vdW-DF run on Si2C3 (space group R3m) (remark: doubtful: it includes the strain energy of another functional's geometry) finished: energy of formation = 0.45 eV per atom
DFT (r2SCAN) run on Pb6S5Se (space group P2/m) finished: energy of formation = -0.67 eV per atom
DFT (LDA) run on Ga4Se3S (space group P3m1) (remark: doubtful: it includes the strain energy of another functional's geometry) finished: energy of formation = -0.58 eV per atom
PBE+D3(BJ) run on MoVS3Te (space group Pmn21) finished: energy of formation = -0.80 eV per atom